Computed values

| formula | symmetry | method | calculated VBM–CBM gap [eV] |
|---|---|---|---|
| Rb2AgTlI4 | P2/m | hybrid DFT (HSE06) | 3.74 |